| formula | case | functional | remark | decadic logarithm of the forward rate coefficient in s⁻¹ at 200 °C | decadic logarithm of the forward rate coefficient in s⁻¹ at 300 °C | decadic logarithm of the forward rate coefficient in s⁻¹ at 400 °C | reactive sticking coefficient at 300 °C (log10) |
|---|---|---|---|---|---|---|---|
| the reaction Ir(acac)(CO)2* → Ir(acac)(CO)* + CO* on Ir(211) precovered with 2.2 B per nm² | 1.82 nm² cell, acac: acetylacetonate | harmonic transition-state theory on RPBE//rev-vdW-DF2 | may be too fast, as any rise to the separated fragments isn't counted | 8.4 | 9.2 | 9.7 | 0.0 |